Formula & Case & Functional & Remark & Change in electron barrier height at the top interface relative to the stoichiometric interface [eV] \\
\hline
MFM capacitor at 0 V (ferroelectric: tetragonal P4mm PbTiO3 (001), both electrodes: Pt (001)) & 17 cation planes thick, ending in TiO2, fcc Pt strained to fit the film, abrupt single-domain model, with Hf in place of all the outermost cations at its top interface, polarized toward the top interface & PBEsol on r2SCAN+rVV10 geometries & not checked against measurements; a band edge may be pinned at the Fermi level & 1.28 \\
a shorted capacitor of polar (Pca21) Hf0.5Zr0.5O2 (111) between Ru(0001) electrodes & 6 cation planes thick, ordered alloy, hcp Ru strained to fit the film, abrupt single-domain model, polarization counted from cubic fluorite, with Si in place of all the outermost cations at its top interface, polarized away from the top interface & TASK on r2SCAN+rVV10 geometries & not checked against measurements; the film became distorted at an interface & -0.08 \\
shorted FeCAP made of (001)-oriented Pca21 Hf0.5Zr0.5O2 and Mo(110) electrodes & 8 cation planes thick, ordered alloy, bcc Mo strained to fit the film, abrupt single-domain model, polarization counted from cubic fluorite, with Nb in place of all the outermost cations and 1/2 O added for each outermost cation at its top interface, polarized toward the top interface & TASK on r2SCAN+rVV10 geometries & not checked against measurements & 0.29 \\
shorted FeCAP made of (001)-oriented Pca21 Hf0.5Zr0.5O2 and W(110) electrodes & film: ordered alloy of 8 cation planes, electrodes: bcc W strained to the film, interfaces: abrupt, single domain, P reference: cubic fluorite, added H at top interface: 1/2 per outermost cation, P direction: away from top interface & LDA on r2SCAN+rVV10 geometries & not checked against measurements & 0.19 \\
wurtzite Al0.67Sc0.33N(0001) film sandwiched between two Al(111) electrodes under short-circuit boundary conditions & 8 cation planes thick, ordered alloy with zigzag chains of the rarer cation, fcc Al strained to fit the film, abrupt single-domain model, with 1 N removed and 1 O added for each outermost cation at its top interface, polarized toward the top interface & r2SCAN+rVV10 & not checked against measurements; an electrode reconstructed; carriers spilled into the film in r2SCAN+rVV10, so barriers and fields reflect a pinned band edge, not the interface; an electrode reconstructed in the reference capacitor & -1.61 \\
a shorted capacitor of wurtzite Al0.67Sc0.33N (0001) between Ti-ended TiN(111) electrodes & 8 cation planes thick, ordered alloy with zigzag chains of the rarer cation, rock-salt TiN strained to fit the film, single domain, with 1/3 N added for each outermost cation at its top interface, polarized away from the top interface & TASK on r2SCAN+rVV10 geometries & not checked against measurements; the electrode is strained by up to 5.6%; an interface reacted; carriers spilled into the film in r2SCAN+rVV10, so barriers and fields reflect a pinned band edge, not the interface & -1.24 \\
short-circuited thin-film capacitor of (001)-oriented P4mm BaTiO3 contacted by the SrO planes of two SrRuO3(001) electrodes & 17 cation planes thick, ending in TiO2, cubic perovskite SrRuO3 strained to fit the film, abrupt single-domain model, with Al in place of all the outermost cations at its top interface, polarized toward the top interface & PBEsol on r2SCAN+rVV10 geometries & not checked against measurements; sensitive to spin & 0.78 \\
wurtzite Al0.67Sc0.33N(0001) film sandwiched between two Pt(111) electrodes under short-circuit boundary conditions & 8 cation planes thick, ordered alloy with zigzag chains of the rarer cation, fcc Pt strained to fit the film, single domain, with 1 N added for each outermost cation at its top interface, polarized away from the top interface & RPBE on r2SCAN+rVV10 geometries & not checked against measurements; an interface reacted & 0.35 \\